DFT results

Crystal  Method  Remark  Formation energy (against CH4(g) and H2(g)) [eV]
CHC adsorbed on the Ru (10-11) facet  r2SCAN+rVV10//rev-vdW-DF2  the same calculation in rev-vdW-DF2 missed its lab check  1.64